Simulation summary

Task: estimate the PBEsol result for CaSr2BN3 in #123 (remark: without LO-TO splitting).
Answer: highest zone-center phonon frequency 1684 cm⁻¹